{"compound": "ordered Zn3Ga0.5Al0.5", "space_group": "P4/mmm, No. 123", "method": "r2SCAN", "remark": "elastically unstable", "mass per unit volume [g/cm^3]": 6.78}
{"compound": "Sc2MgGa2", "space_group": "P4/mbm, No. 127", "method": "r2SCAN", "Sc 3d PDOS at E_F (states/eV/Sc atom)": 1.02, "Ga 4s PDOS at E_F (states/eV/Ga atom)": 0.016, "Ga 4p PDOS at E_F (states/eV/Ga atom)": 0.40}